Crystal, Space group, System, Functional, Remark, Computed smallest direct gap [eV], experimental value
Se₈Sn₃Zr, #10, "two-dimensional (2D) nanosheet, 2-layer-thick film", r2SCAN+D3(BJ), doubtful: the cell may not be fully relaxed, 0.559, -
Cu₂O (110), #63, 13.1 Å thin film, HSE12s, -, 2.143, "bulk Cu2O (cuprite, Pn-3m): band gap 2.1 eV"
Ag3AsS4, I-42m, "(100) surface, 11.3 Å film", optPBE-vdW, -, 1.176, -
KScSe₂ (11-20), #166, 3.9 Å thin film, HSE, -, 3.370, -